{"compound": "monoclinic ZrO2", "space_group": "P21/c", "system": "W on Zr's site, charge +1, spin 1/2, about C1 symmetry, nucleus: Zr with 7 O at 2.04 to 2.27 Å, 3.33 Å from the atom with the most spin", "method": "r²SCAN on HSE06 geometries", "remark": "not checked against measurements", "quadrupole coupling eQVzz/h of ⁹¹Zr [MHz]": -24.8}
{"compound": "HfZrO4", "space_group": "Pc", "system": "La on Zr's site next to Ti on Hf's site, polar orthorhombic phase, Hf and Zr in alternate (001) planes, charge -2, spin 1/2, about C1 symmetry, nucleus: Zr with 7 O at 2.05 to 2.26 Å, 3.47 Å from the atom with the most spin", "method": "HSE06", "remark": "not checked against measurements", "quadrupole coupling eQVzz/h of ⁹¹Zr [MHz]": 30.3, "field-gradient asymmetry η": 0.59}
{"compound": "tetragonal ZrSiO4", "space_group": "I41/amd, tetragonal", "system": "point defect N_O, charge +2, spin 1/2, about C1 symmetry, nucleus: Zr with 7 O at 2.02 to 2.45 Å and 1 N at 2.21 Å, 2.21 Å from the atom with the most spin", "method": "r²SCAN on HSE06 geometries", "remark": "a lower, rearranged state exists", "quadrupole coupling eQVzz/h of ⁹¹Zr [MHz]": -28.2, "net spin on the atom (in its Voronoi cell) [electrons]": -0.009}
{"compound": "quartz (SiO2)", "space_group": "P3221, trigonal", "system": "Zr_Si–C_Si, charge -1, spin 1/2, about C1 symmetry, nucleus: Zr with 5 O at 1.94 to 2.13 Å, part of the defect, 3.04 Å from the atom with the most spin", "method": "DD-PBE0 on HSE06 geometries", "remark": "a lower, rearranged state exists", "quadrupole coupling eQVzz/h of ⁹¹Zr [MHz]": -54.4, "net spin on the atom (in its Voronoi cell) [electrons]": 0.027}
{"compound": "cubic GaAs", "system": "point defect Zr_Ga, charge 0, spin 1/2, about D2 symmetry, nucleus: Zr with 4 As at 2.61 Å, part of the defect and with the most spin", "method": "DD-PBE0 on HSE06 geometries", "remark": "not checked against measurements", "quadrupole coupling eQVzz/h of ⁹¹Zr [MHz]": -27.2}